Calculations on Mn(BF4)F (C2/c) with r2SCAN+U yield an energy of formation of -3.03 eV per atom.

Calculations on Na2S4O6·2H2O (C2) with DFT (r2SCAN) yield an energy of formation of -1.29 eV per atom. Measurements on Na2S4O6(H2O)2 (phase not stated) find a formation enthalpy of -1.325 eV/atom (298 K).